ωB97M-V//r²SCAN+rVV10 gives the reaction Hf* + 4 F* + 2 H(Me2amd)(g) → Hf vacancy + HfF2(Me2amd)2(g) + 2 HF(g) (Me2amd = N,N'-dimethylacetamidinate) at a top Hf atom (originally bonded to 5 F and 1 O) on amorphous HfO2 with 6.7×10¹⁴ F atoms/cm² (in-plane supercell area: 1.19 nm2) (remark: r2SCAN+rVV10 missed its lab check on which materials etch; one patch of a glass that a learned potential made; the surface is metastable, as it has a lower form) an energy of the overall reaction per atom removed of 5.01 eV.
HSE06-D3(BJ)//r²SCAN+rVV10 gives the reaction Zr* + 4 F* + 4 CH4(g) → Zr vacancy + Zr(CH3)4(g) + 4 HF(g) at a top Zr atom (originally bonded to 6 F) on β-ZrF4 (100) facet (in-plane supercell area: 1.54 nm2) (remark: r2SCAN+rVV10 missed its lab check on which materials etch) an energy of the overall reaction per atom removed of 12.62 eV.
ωB97M-V//r²SCAN+rVV10 gives the etch reaction MgCl2(s) + 2 H(Me2amd)(g) → Mg(Me2amd)2(g) + 2 HCl(g) (Me2amd = N,N'-dimethylacetamidinate) of solid MgCl2 (space group R-3m) (remark: only r2SCAN+rVV10 has a lab check's verdict) an energy of the overall reaction per atom removed of 3.35 eV.
ωB97M-V//r²SCAN+rVV10 gives the etch reaction MgO(s) + 2 HCl(g) + 2 NH3(g) → MgCl2(NH3)2(g) + H2O(g) of solid MgO (space group Fm-3m) (remark: only r2SCAN+rVV10 has a lab check's verdict) an energy of the overall reaction per atom removed of -0.89 eV.
r²SCAN+rVV10 gives the reaction Cu* + 2 Cl* + 2 Hhfac(g) → Cu vacancy + Cu(hfac)2(g) + 2 HCl(g) at a top Cu atom (originally bonded to 4 Cl) on (001) surface of CuCl2 (in-plane supercell area: 1.67 nm2) (remark: this method missed its lab check on which materials etch; a lower magnetic state may exist) an energy of the overall reaction per atom removed of 2.86 eV.
RPBE//r²SCAN+rVV10 predicts that the reaction Sc* + 3 F* + 3 Hacac(g) → Sc vacancy + Sc(acac)3(g) + 3 HF(g) at a top Sc atom (originally bonded to 5 F) on ScF3(100), fivefold site (in-plane supercell area: 1.62 nm2) (remark: r2SCAN+rVV10 missed its lab check on which materials etch; the vacancy's form may be peculiar to r2SCAN+rVV10) has an energy of the overall reaction per atom removed of 4.25 eV.
ωB97M-V//r²SCAN+rVV10 gives the reaction Al* + 3 F* + Al(CH3)3(g) → Al vacancy + AlF2(CH3)(g) + AlF(CH3)2(g) at a top Al atom (originally bonded to 2 O and 2 F) on amorphous Al2O3 with 7.2×10¹⁴ F atoms/cm² (in-plane supercell area: 1.11 nm2) (remark: r2SCAN+rVV10 missed its lab check on which materials etch; one patch of a glass that a learned potential made; the surface is metastable, as it has a lower form) an energy of the overall reaction per atom removed of 2.73 eV.
ωB97M-V//r²SCAN+rVV10 predicts that the reaction Hf* + 4 F* + C2H6(g) → Hf vacancy + HfF3(C2H5)(g) + HF(g) at a top Hf atom (originally bonded to 6 F) on HfF4(100) (1.52 nm² cell) (remark: r2SCAN+rVV10 missed its lab check on which materials etch) has an energy of the overall reaction per atom removed of 5.98 eV.
r²SCAN+rVV10 gives the reaction Sn* + 4 F* + 3 SiCl4(g) → Sn vacancy + SnFCl3(g) + 3 SiFCl3(g) at a top Sn atom (originally bonded to 6 F) on (001) surface of SnF4 (in-plane supercell area: 1.65 nm2) (remark: this method missed its lab check on which materials etch) an energy of the overall reaction per atom removed of 1.80 eV.
RPBE//r²SCAN+rVV10 gives the reaction Mg* + 2 F* + 2 H2(g) → Mg vacancy + MgH2(g) + 2 HF(g) at a top Mg atom (originally bonded to 5 F) on MgF2(110) (1.58 nm² cell) (remark: r2SCAN+rVV10 missed its lab check on which materials etch) an energy of the overall reaction per atom removed of 7.62 eV.
rev-vdW-DF2//r²SCAN+rVV10 predicts that the etch reaction ZrF4(s) + 3 iPrOH(g) → ZrF(OiPr)3(g) + 3 HF(g) of solid ZrF4 (space group C2/c) (remark: only r2SCAN+rVV10 has a lab check's verdict) has an energy of the overall reaction per atom removed of 3.06 eV.
r²SCAN+rVV10 predicts that the reaction Cu* + Hhfac(g) → Cu(hfac)(g) + 0.5 H2(g) at the added Cu atom (originally bonded to 3 Cu) on Cu(111) with a single adatom (in-plane supercell area: 1.37 nm2) (remark: not checked against measurements) has an energy of the overall reaction per atom removed of 1.35 eV.
HSE06-D3(BJ)//r²SCAN+rVV10 predicts that the reaction Zn* + 2 F* + Hhfac(g) → Zn vacancy + ZnF(hfac)(g) + HF(g) at a top Zn atom (originally bonded to 5 F) on (110) surface of ZnF2 (in-plane supercell area: 1.65 nm2) (remark: r2SCAN+rVV10 missed its lab check on which materials etch) has an energy of the overall reaction per atom removed of 3.06 eV.
r²SCAN+rVV10 gives the etch reaction ZnO(s) + 2 HCl(g) + 2 CO(g) → ZnCl2(CO)2(g) + H2O(g) of solid ZnO (space group P63mc) an energy of the overall reaction per atom removed of -0.40 eV.
rev-vdW-DF2//r²SCAN+rVV10 predicts that the etch reaction LaF3(s) + 3 C2H6(g) → La(C2H5)3(g) + 3 HF(g) of bulk LaF3 (space group P-3c1) (remark: only r2SCAN+rVV10 has a lab check's verdict) has an energy of the overall reaction per atom removed of 12.19 eV.
rev-vdW-DF2//r²SCAN+rVV10 gives the etch reaction NiCl2(s) + HCOOH(g) → NiCl(HCOO)(g) + HCl(g) of solid NiCl2 (space group R-3m) (remark: only r2SCAN+rVV10 has a lab check's verdict) an energy of the overall reaction per atom removed of 2.46 eV.
ωB97M-V//r²SCAN+rVV10 predicts that the reaction Sn* + 4 F* + 2 SiH4(g) → Sn vacancy + SnH2F2(g) + 2 SiH3F(g) at a top Sn atom (originally bonded to 5 O and 1 F) on fluorinated rutile SnO2(110), with 9.3 F per nm² (1.29 nm² cell) (remark: r2SCAN+rVV10 missed its lab check on which materials etch; sensitive to the slab's thickness) has an energy of the overall reaction per atom removed of 4.08 eV.
r²SCAN+rVV10 gives the reaction Hf* + 4 F* + 3 HBr(g) → Hf vacancy + HfFBr3(g) + 3 HF(g) at a top Hf atom (originally bonded to already come out onto the surface, 6.3 Å from its site, and has 6 F) on F-terminated m-HfO2(-111) (18.3 F nm⁻²) (after surface restructuring, in a cell of 1.31 nm²) (remark: this method missed its lab check on which materials etch; the surface has many rebuilt forms, and lower ones may exist; the surface is metastable, as it has a lower form) an energy of the overall reaction per atom removed of 3.41 eV.
RPBE//r²SCAN+rVV10 gives the reaction Co* + 2 HCl(g) + 2 NH3(g) → CoCl2(NH3)2(g) + H2(g) at the added Co atom (originally bonded to 3 Co) on Co(0001) with a single adatom (in-plane supercell area: 1.31 nm2) (remark: not checked against measurements; another spin state is close in energy) an energy of the overall reaction per atom removed of -1.54 eV.
ωB97M-V//r²SCAN+rVV10 gives the reaction Ga* + 3 F* + 2 HCl(g) → Ga vacancy + GaFCl2(g) + 2 HF(g) at a top Ga atom (originally bonded to 5 F) on GaF3(01-12), fivefold site (in-plane supercell area: 2.01 nm2) (remark: r2SCAN+rVV10 missed its lab check on which materials etch) an energy of the overall reaction per atom removed of 3.73 eV.
HSE06-D3(BJ)//r²SCAN+rVV10 predicts that the etch reaction CoCl2(s) + CH4(g) → CoCl(CH3)(g) + HCl(g) of solid CoCl2 (space group R-3m) (remark: only r2SCAN+rVV10 has a lab check's verdict) has an energy of the overall reaction per atom removed of 4.27 eV.
HSE06-D3(BJ)//r²SCAN+rVV10 predicts that the reaction Al* + 3 F* + Ga(NMe2)3(g) → Al vacancy + AlF2(NMe2)(g) + GaF(NMe2)2(g) at a top Al atom (originally bonded to 5 F) on amorphous AlF3 (1.39 nm² cell) (remark: r2SCAN+rVV10 missed its lab check on which materials etch; one site of one small amorphous model) has an energy of the overall reaction per atom removed of 4.08 eV.
HSE06-D3(BJ)//r²SCAN+rVV10 gives the reaction Sc* + 3 HCOOH(g) → Sc vacancy holding 3 H + Sc(HCOO)3(g) at a top Sc atom (originally bonded to 5 O) on clean Sc2O3(111) slab with the bixbyite structure (in-plane supercell area: 1.67 nm2) (remark: r2SCAN+rVV10 missed its lab check on which materials etch; the last uptake includes an O atom's return to its site) an energy of the overall reaction per atom removed of -0.30 eV.
RPBE//r²SCAN+rVV10 gives the reaction Ga* + 3 F* + SiCl4(g) → Ga vacancy + GaF2Cl(g) + SiFCl3(g) at a top Ga atom (originally bonded to 3 F and 2 O) on fluorinated β-Ga2O3(010), θ(F) = 11.6 nm⁻² (in-plane supercell area: 1.37 nm2) (remark: r2SCAN+rVV10 missed its lab check on which materials etch; the surface is metastable, as it has a lower form) an energy of the overall reaction per atom removed of 1.35 eV.
r²SCAN+rVV10 gives the reaction Y* + 3 F* + Hacac(g) → Y vacancy + YF2(acac)(g) + HF(g) at a top Y atom (originally bonded to 8 F) on (010) surface of YF3 (in-plane supercell area: 1.66 nm2) (remark: this method missed its lab check on which materials etch) an energy of the overall reaction per atom removed of 5.74 eV.
RPBE//r²SCAN+rVV10 gives the etch reaction CdF2(s) + HCl(g) → CdFCl(g) + HF(g) of bulk CdF2 (space group Fm-3m) (remark: only r2SCAN+rVV10 has a lab check's verdict) an energy of the overall reaction per atom removed of 0.73 eV.
RPBE//r²SCAN+rVV10 predicts that the reaction In* + 3 F* + HBr(g) → In vacancy + InF2Br(g) + HF(g) at a top In atom (originally bonded to 3 O and 3 F) on fluorinated bixbyite In2O3(111), with 3.4 F per nm² (1.78 nm² cell) (remark: r2SCAN+rVV10 missed its lab check on which materials etch) has an energy of the overall reaction per atom removed of 3.05 eV.
RPBE//r²SCAN+rVV10 gives the etch reaction Ru(s) + Hhfac(g) → Ru(hfac)(g) + 0.5 H2(g) of bulk Ru crystal (space group P63/mmc) (remark: only r2SCAN+rVV10 has a lab check's verdict; another spin state is close in energy) an energy of the overall reaction per atom removed of 4.25 eV.